Q: What does PBE give for a (110)-oriented film of aluminium antimonide (about 13 Å thick, with nitrogen in place of the outermost antimony)?
A: The work function is 4.70 eV.

Task: estimate the LDA result for the (001) surface of ruthenarsenite (ruthenium monoarsenide) (9.5 Å thick film).
Answer: work function 5.09 eV

Q: What does PBE give for a (110)-oriented film of LiAg (slab thickness of about 11 Å)?
A: The work function is 3.52 eV.

Q: What does PBEsol give for the (100) surface of MgPb [C2/m] (11.0 Å film)?
A: The work function is 3.91 eV.

Q: What does optB88-vdW give for the (010) surface of RbRu2Ge2 [Fddd] (8.0 Å film)?
A: The work function is 3.32 eV.

Q: What does PBEsol give for the (010) surface of SrLaPd4As4 [C2/m] (6.5 Å film)?
A: The work function is 3.95 eV.

Q: What does vdW-DF-cx give for tetrapalladium sulfide(100) [P4̄2₁c, tetragonal] (7.8 Å thick film)?
A: The work function is 5.00 eV.

Task: estimate the PBE result for orthorhombic tungsten monophosphide(001) (6.2 Å thick film).
Answer: work function 4.98 eV

Task: estimate the PBEsol result for a (001)-oriented film of tantalum disilicide (about 8 Å thick, with germanium in place of the outermost silicon).
Answer: work function 4.17 eV

Task: estimate the optB88-vdW result for a two-dimensional (2D) nanosheet of NbWSe₄ [Cm, monoclinic] (1 layer thick).
Answer: work function 5.69 eV

Q: What does PBEsol give for a two-dimensional (2D) nanosheet of ZrTiTe₂Se₂?
A: The work function is 5.05 eV.

Task: estimate the PBEsol result for AuCuSb(010) [Pmm2, orthorhombic] (14.7 Å thick film).
Answer: work function 4.66 eV

Task: estimate the AM05 result for B1 cadmium(II) oxide(001) (11.8 Å thick film) (remark: doubtful).
Answer: work function 4.80 eV

Task: estimate the PW91 result for MgCuO₂(001) [I4₁/amd, tetragonal] (4.5 Å thick film).
Answer: work function 4.66 eV

Task: estimate the r2SCAN+rVV10 result for the (110) surface of MnPtSb [F-43m] (8.8 Å film).
Answer: work function 4.65 eV

Task: estimate the PBEsol result for Pb at the Ga position in a sheet of InGaSe₂ (substituted fraction x = 1/9) (remark: doubtful).
Answer: work function 4.68 eV

Q: What does PBE give for a (0001)-oriented film of Mg₃Au (about 13 Å thick, with mercury in place of the outermost magnesium)?
A: The work function is 4.19 eV.

Q: What does MS2 give for PdNiGe₂(100) [Pmn2₁, orthorhombic] (7.1 Å thick film)?
A: The work function is 4.60 eV.

Task: estimate the PBE result for L12 AuCu₃(111) [Pm3̄m, cubic] (10.9 Å thick film).
Answer: work function 4.85 eV

Task: estimate the r2SCAN+rVV10 result for HfZr₂CN₂(001) [Immm, orthorhombic] (4.9 Å thick film).
Answer: work function 2.60 eV

When Ni (Fm-3m) is measured, the work function is 4.91 eV (mean of literature values).
Task: estimate the vdW-DF-C09 result for the (0001) surface of hcp Ni [P63/mmc] (4.0 Å film).
Answer: work function 5.01 eV

Task: estimate the LDA result for C54 titanium digermanide(001) [Fddd, orthorhombic] (6.6 Å thick film).
Answer: work function 4.19 eV

Task: estimate the MS2 result for L12 TaCo₃(111) [Pm3̄m, cubic] (6.2 Å thick film).
Answer: work function 5.07 eV

Task: estimate the PBE+D3(BJ) result for δ′-LiAl₃(111) [Pm3̄m, cubic] (7.0 Å thick film).
Answer: work function 4.02 eV

Task: estimate the r2SCAN result for the (110) surface of HfTaNbC3 [I4mm] (6.7 Å film).
Answer: work function 3.29 eV

Task: estimate the PBE result for a (001) film of Ta3Ge2Si4 (about 13 Å thick ({0001} on the underlying hexagonal axes)).
Answer: work function 4.19 eV

Q: What does r2SCAN+SOC give for ThTl₃(111) [Pm3̄m, cubic] (8.2 Å thick film)?
A: The work function is 3.82 eV.

Q: What does r2SCAN+SOC give for Hf₂CN(101̄0) [P3̄m1, trigonal] (8.2 Å thick film)?
A: The work function is 3.49 eV.

Task: estimate the PBE+D3(BJ) result for 3R-copper indium oxide(101̄0) (5.8 Å thick film).
Answer: work function 5.53 eV

Q: What does r2SCAN+SOC give for the (010) surface of HfTiGe2 [P21/m] (11.4 Å film)?
A: The work function is 3.72 eV.

Q: What does r2SCAN+D3(BJ) give for the (11-20) surface of Ge5SiC2 [P3m1] (5.4 Å film)?
A: The work function is 4.88 eV.

Q: What does r2SCAN give for titanium monosilicide(100) [Cmmm, orthorhombic] (9.0 Å thick film)?
A: The work function is 3.88 eV.